{"compound": "boron–cobalt neutral-atom pair in isolation", "system": "lowest-energy electronic solution found, vs. two non-interacting atoms", "method": "scalar-relativistic MP2", "remark": "not checked against measurements", "interaction energy (0.35 Å apart) [eV]": 769.1, "interaction energy (0.4 Å apart) [eV]": 548.6, "interaction energy (0.45 Å apart) [eV]": 400.9, "interaction energy (0.5 Å apart) [eV]": 294.7, "interaction energy (0.6 Å apart) [eV]": 158.4, "interaction energy (0.7 Å apart) [eV]": 84.94}
{"compound": "lutetium–bismuth neutral-atom pair in isolation", "system": "lowest-energy electronic solution found, vs. two non-interacting atoms", "method": "scalar-relativistic ωB97M-V", "remark": "not checked against measurements", "interaction energy (0.45 Å apart) [eV]": 7795.1, "interaction energy (0.5 Å apart) [eV]": 5451.3, "interaction energy (0.6 Å apart) [eV]": 2795.9, "interaction energy (0.7 Å apart) [eV]": 1551.3, "interaction energy (0.8 Å apart) [eV]": 901.3, "interaction energy (0.9 Å apart) [eV]": 544.1}
{"compound": "germanium–antimony neutral-atom pair in isolation", "system": "lowest-energy electronic solution found, vs. two non-interacting atoms", "method": "scalar-relativistic r²SCAN", "remark": "not checked against measurements", "interaction energy (0.7 Å apart) [eV]": 785.0, "interaction energy (0.8 Å apart) [eV]": 479.7, "interaction energy (0.9 Å apart) [eV]": 292.0, "interaction energy (1 Å apart) [eV]": 179.3, "interaction energy (1.1 Å apart) [eV]": 112.3, "interaction energy (1.2 Å apart) [eV]": 71.58}
{"compound": "arsenic–ruthenium neutral-atom pair in isolation", "system": "lowest-energy electronic solution found, vs. two non-interacting atoms", "method": "scalar-relativistic PBE0", "remark": "not checked against measurements", "interaction energy (1.3 Å apart) [eV]": 38.09, "interaction energy (1.4 Å apart) [eV]": 22.47, "interaction energy (1.5 Å apart) [eV]": 12.57, "interaction energy (1.6 Å apart) [eV]": 6.326, "interaction energy (1.8 Å apart) [eV]": 0.099, "interaction energy (2 Å apart) [eV]": -1.951}